Computed values

## tetragonal SrCrHO2 (P4/mmm)
r²SCAN shifted to the HSE06 gap results
theoretical onset above band gap: 0.64 eV
onset of direct absorption at 10 per μm: 3.38 eV
direct absorption at 589 nm: 0.00 per μm
efficiency of an ideal solar cell 0.5 μm thick by direct absorption: 3.3 %

## monoclinic Na2MgPuS4 (P2/m)
r²SCAN shifted to the HSE06 gap results
theoretical onset above band gap: 0.05 eV
onset of direct absorption at 10 per μm: 2.80 eV
direct absorption at 589 nm: 1.3 per μm
efficiency of an ideal solar cell 0.5 μm thick by direct absorption: 20.5 %

## monoclinic Tl3Mn2PaTe6 (C2/m)
r²SCAN+rVV10 shifted to the HSE06 gap results
theoretical onset above band gap: 0.41 eV
onset of direct absorption at 10 per μm: 1.80 eV
direct absorption at 589 nm: 28 per μm
efficiency of an ideal solar cell 0.5 μm thick by direct absorption: 21.5 %

## triclinic TlAg2UCl8 (P-1)
r²SCAN+U shifted to the HSE06 gap results
theoretical onset above band gap: 0.02 eV
onset of direct absorption at 10 per μm: 4.11 eV
direct absorption at 589 nm: 2.6 per μm
efficiency of an ideal solar cell 0.5 μm thick by direct absorption: 29.3 %

## triclinic TlRe3Se4Cl2 (P-1)
r²SCAN+rVV10 shifted to the HSE06 gap results
theoretical onset above band gap: 0.19 eV
onset of direct absorption at 10 per μm: 2.84 eV
direct absorption at 589 nm: 0.00 per μm
efficiency of an ideal solar cell 0.5 μm thick by direct absorption: 13.3 %

## tetragonal CdGeN2 (I-42d)
r²SCAN shifted to the HSE06 gap results
theoretical onset above band gap: 0.07 eV
onset of direct absorption at 10 per μm: 3.24 eV
direct absorption at 589 nm: 1.1 per μm
efficiency of an ideal solar cell 0.5 μm thick by direct absorption: 19.4 %

## Mn2O(PO4) (Pnma)
r²SCAN+U shifted to the HSE06 gap results
theoretical onset above band gap: 0.11 eV
onset of direct absorption at 10 per μm: 2.67 eV
direct absorption at 589 nm: 0.33 per μm
efficiency of an ideal solar cell 0.5 μm thick by direct absorption: 17.9 %

## triclinic C9H6S2 (P-1)
r²SCAN+rVV10 shifted to the HSE06 gap results
theoretical onset above band gap: 0.01 eV
onset of direct absorption at 10 per μm: 2.61 eV
direct absorption at 589 nm: 0.00 per μm
efficiency of an ideal solar cell 0.5 μm thick by direct absorption: 12.7 %